DFT results

Calculations on the rock-salt barium polonide (100) surface with r2SCAN meta-GGA yield an E_surf of 0.3 J/m2. With PBEsol, with HSE06's band energies, we obtain for As4 Ge1 Si1 Zn2 [I-4] (carriers: electrons) a μ_n from full matrix elements, maximum over axes of 1900 cm²/(V s), a basal-plane electron mobility (tetragonal, trigonal or hexagonal crystal) of 1700 cm²/(V s), an electron mobility along the c axis of a tetragonal, trigonal or hexagonal crystal of 1900 cm²/(V s), a μ(m*_DOS/m_0)^(3/2) for electrons of 330 cm²/(V s), a momentum relaxation time τ_m of electrons of 210 fs and a thermopower magnitude at an electron density of 10¹⁸ cm⁻³ from the same model of 300 μV/K. Calculations on NiSeO4 [Cmcm] with r2SCAN+U yield a mean free path at which the normalized cumulative κ_ph reaches 0.5 at 300 K in r²SCAN+U BTE calculations of 38.4 nm and a four-phonon contribution to the total scattering rate of heat-carrying phonons at 300 K (BTE, r2SCAN+U) of 4.2 %. Calculations on SnNb2O6 [C2/c] with r2SCANh yield a high-frequency dielectric constant of 5.82, a frequency of the lowest Γ-point optical mode of 42 cm-1 and a highest zone-centre vibrational frequency including the LO shift of 921 cm-1. Calculations on the EuGe2-type strontium digermanide (10-11) surface with r2SCAN+rVV10 yield an electron work function of 3.5 eV. Calculations on Co1 Sc1 [Pm-3m] with r2SCAN, harmonic yield a highest r2SCAN phonon frequency of 314 cm-1, a softest cell-doubling zone-boundary phonon in r2SCAN (imaginary frequencies given as negative) of 143 cm-1, a r2SCAN ratio of the top to the bottom of the first phonon gap (1 if gapless) of 1 and a volumetric lattice heat capacity C_V/V at 298 K from r2SCAN harmonic phonons of 2.485 MJ/(m³·K). Calculations on the cubic zirconium oxysulfide (210) surface with r2SCAN+rVV10 yield an E_surf of 1.3 J/m2. With r2SCAN+rVV10, we obtain for Ag2 As1 Rb1 S4 [I-42m] a bulk modulus B_0 of 43 GPa. Calculations on Ag1 Al1 Cd1 Te3 [Cm] with r2SCAN+rVV10 yield a κ_ph,a (300 K, r2SCAN BTE) of 1.63 W/(m K), a κ_L along b at 300 K (r2SCAN, phonon BTE) of 2.04 W/(m K), a lattice thermal conductivity κ_L in the c direction at 300 K from the phonon BTE with the r2SCAN functional of 1.60 W/(m K), a Λ_50 at 300 K (phonon BTE, r2SCAN) of 52.6 nm, an isotropic average of the lattice thermal conductivity tensor at 300 K without isotopic disorder (phonon Boltzmann equation, r2SCAN meta-GGA) of 1.75 W/(m K) and a relative weight of four-phonon processes in the scattering of heat-conducting phonons at 300 K (r2SCAN Boltzmann transport) of 29.4 %. With PBEsol, harmonic, we obtain for Ba2SiTe4 [P21/m] a lowest zone-centre optic phonon wavenumber calculated with PBEsol (negative when imaginary) of -10 cm-1, an ω_max(Γ) (PBEsol, no NAC) of 356 cm-1, a lowest phonon frequency at cell-doubling q-points (PBEsol, negative if imaginary) of 3 cm-1, a most negative imaginary-mode wavenumber calculated with the PBEsol functional (0 if none) of -10 cm-1 and a PBEsol highest phonon frequency ω_max of 367 cm-1. With r2SCANh, we obtain for Mo1 N2 Ti1 [P6₃/mmc] a computed energy band gap of 0.0 eV. With r2SCAN meta-GGA, we obtain for N2 Ti3 [R-3c] a magnetization M of 0.0 μB per atom. With r2SCAN+rVV10, we obtain for Bi4 Ca1 Mg5 [P-3m1] a Λ_50 at 300 K (phonon BTE, r2SCAN) of 13.1 nm and a relative weight of four-phonon processes in the scattering of heat-conducting phonons at 300 K (r2SCAN Boltzmann transport) of 14.3 %. Calculations on Al4 Cd1 S1 Sb4 [I-4] with r2SCAN meta-GGA yield an E_form of -0.3 eV per atom. Calculations on Ga2 O1 Sc4 [I4/mmm] with r2SCAN, for the best-conducting or the mean polarisation (remark: above a zero of ε1 at 0.27 eV that is too damped to count) yield a lowest plasmon energy for the most conductive or the average polarisation of 13.54 eV. Calculations on F3 Hg1 Na1 [Pnma] with rev-vdW-DF2 yield a ρ of 6.13 g/cm^3 and a ΔE vs. competing phases of 22 meV/atom.